DFT results

Calculations on the neutral point defect V_S (site 1 of 3) in hexagonal S5SeTi6 (P-6m2) (36-atom cell) with GFN1-xTB (tight binding) yield an electronic density of states near the Fermi level (within about 0.4 eV) of 2.995 states/eV per atom. Calculations on the (010) surface of PdNiGeSi (P21/m) (3.4 Å film) with DFT (PBEsol) yield a ⟨dNN⟩ of 2.253 Å, a height difference between the highest and lowest nuclei in the film of 3.066 Å and a smallest interatomic separation of 2.178 Å. Calculations on monoclinic ordered ZnIn0.5Ga1.5Te4 (C2) with PET-MAD-S 1.6 (machine-learned potential) yield a compression modulus of 31 GPa. Calculations on tetragonal ordered Mg0.2Zn0.8S(100) surface (I-4) (12.8 Å film) with PBE0@PBE yield a calculated lowest direct bandgap of 3.503 eV. With DFT (PBEsol), we obtain for the neutral point defect V_Mn in spinel In2MnO4 (28-atom cell, from the pure elements) (remark: doubtful) an energy of formation of 3.6 eV. In experiments on undoped KTa0.5Nb0.5O3 (alloy), the band gap is 3.6 eV. Calculations on a neutral O vacancy (next to 2 Ta) in K2TaNbO6 (P4/mmm) (40-atom cell) with DFT (PBE) yield a calculated largest eigenvalue gap in the neighborhood of the Fermi level of 1.779 eV and a calculated energy of the lowest unoccupied state relative to the highest occupied state of 0.000 eV. Calculations on L12 Pt3Ga (Pm-3m) with DFT (PBE) yield an electronic density of states near the Fermi level (within about 0.4 eV) of 0.604 states/eV per atom. Calculations on the neutral point defect V_Li (next to 4 Ag and 4 Li) in cubic intermetallic Li2AgAl (F-43m) (32-atom cell) with WC yield an electronic density of states near the Fermi level (within about 0.4 eV) of 0.334 states/eV per atom. With DFT (PBE), we obtain for the neutral point defect Ge_Sn (4-fold site) in monoclinic ordered SnSi1.5Ge1.5C (Cm) (30-atom cell) an electronic density of states near the Fermi level (within about 0.4 eV) of 0.141 states/eV per atom. With MACE-MPA-0 (machine-learned potential), we obtain for TaVH (Cm) (remark: without LO-TO splitting) a highest Γ-point phonon frequency of 1345 cm-1. With r2SCAN meta-GGA, we obtain for NiCoO2 (R-3m) a Fermi velocity averaged over the Fermi surface of 4.144 10⁵ m/s. Calculations on a slab model of the (001) surface of MgS (magnesium sulfide) (about 10 Å thick, with Sr for the outermost Mg) with DFT (PBEsol) (remark: doubtful) yield an ionisation energy of 4.5 eV. Calculations on a (010) slab of orthorhombic Li2CuO2 (lithium copper oxide) (Immm) (3.7 Å film) with r2SCAN meta-GGA yield a conduction band minimum below the vacuum level of 2.4 eV. Calculations on defect stannite Ga2S4Zn(101) surface (13.9 Å film) with PET-MAD-S 1.6 (machine-learned potential) yield an E_surf of 0.6 J/m^2. Calculations on a two-dimensional (2D) nanosheet of ordered Hf0.75Zr0.25Se1.5S0.5 with r2SCAN meta-GGA (remark: doubtful) yield a conduction-band effective mass of 0.37 m₀. Calculations on monoclinic ordered AlAs0.6Sb0.4 (Cm) with PET-MAD-S 1.6 (machine-learned potential) yield a mean atomic volume of 25 Å^3/atom. With r²SCAN+D3(BJ), we obtain for a neutral Si vacancy in ZnSiN2 (R3m) (28-atom cell) (remark: doubtful: the moment doesn't fit the electron count, so bands are partly filled on this k-mesh) a net μ_spin per cell of 1.138 Bohr magnetons and a maximum spin magnetic moment on a single atom of 0.784 Bohr magnetons. With DFT-LDA, we obtain for orthorhombic ordered Cd0.5Mg0.5AlGaO4 (Imm2) a conduction-band effective mass of 0.30 m₀. With DFT (PBEsol), we obtain for the point defect Bi_Pb in orthorhombic Au2PbP2 (gold lead phosphide) (Cmcm) (1 in 6) an electronic density of states near the Fermi level (within about 0.4 eV) of 0.303 states/eV per atom. Calculations on monoclinic intermetallic FeCo2Pd3 (Cm) with DFT (PBEsol) yield a maximum spin magnetic moment on a single atom of 2.861 Bohr magnetons and a ΔH_mix relative to FeCo5 (Cm) and FePd5 (Cm) of 54.97 meV per atom. With DFT-LDA, we obtain for hexagonal SrPtAs (strontium platinum arsenide) (P63/mmc) a mean atomic volume of 22 Å^3/atom. With rev-vdW-DF2, we obtain for the (010) surface of PdSeS (Pca21) (5.9 Å film) a conduction band minimum below the vacuum level of 4.5 eV. With DFT (PBE), we obtain for orthorhombic Ge2Si4W3(100) surface (Fmm2) (9.2 Å film) (remark: doubtful: it includes the strain energy of another functional's geometry) an E_surf of 2.0 J/m^2. With DFT-LDA, we obtain for a two-dimensional (2D) nanosheet of orthorhombic AsBrSn2 (Pmn21) (1 layer) a conduction band minimum below the vacuum level of 4.8 eV.